{"compound": "TaTiW2Co8", "space_group": "P3m1", "method": "BEEF-vdW", "computed band gap [eV]": 0.00}
{"compound": "CaRu2S5O", "space_group": "Cm", "system": "+2% uniaxial strain along [100]", "method": "PBEsol", "computed band gap [eV]": 0.00}
{"compound": "rhombohedral Cd6S5Te", "space_group": "R3, no. 146", "system": "P = 4.5 GPa", "method": "HSE06", "computed band gap [eV]": 2.08}
{"compound": "tetragonal La2Mn3ZnSn4", "space_group": "P-4m2, no. 115", "system": "in the La2Mn3ZnGe4 lattice", "method": "PBEsol+DMFT", "computed band gap [eV]": 0.00}
{"compound": "hexagonal Mn3Ga", "space_group": "P63/mmc, no. 194", "system": "P = 6 GPa", "method": "PBEsol+SOC", "remark": "not the ground state", "computed band gap [eV]": 0.00, "measured": "Mn3Ga (tetragonal DO22, I4/mmm) at ambient pressure: band gap 0 eV (a metal, no gap)"}
{"compound": "orthorhombic Pt4In", "space_group": "Imma, no. 74", "method": "r²SCAN+rVV10", "computed band gap [eV]": 0.00}
{"compound": "Ta3CoNi2Si3", "space_group": "P3m1", "method": "PBEsol", "computed band gap [eV]": 0.00}
{"compound": "Co2Cu3", "space_group": "R-3m", "method": "PBEsol+SOC", "computed band gap [eV]": 0.00}
{"compound": "orthorhombic In5AlP5Sb", "space_group": "Pmm2, no. 25", "method": "HSE06", "computed band gap [eV]": 0.97}
{"compound": "orthorhombic SrNiAl2", "space_group": "Cmcm, no. 63", "method": "HSE06", "computed band gap [eV]": 0.00}
{"compound": "tetragonal NS2", "space_group": "P42nm, no. 102", "method": "HSE06+D3(BJ)", "computed band gap [eV]": 2.15}
{"compound": "rhombohedral Hg2Cd3Se5", "space_group": "R3m, no. 160", "method": "r2SCAN", "remark": "doubtful: the gap is so narrow that the bands may be crossed or inverted", "computed band gap [eV]": 0.10}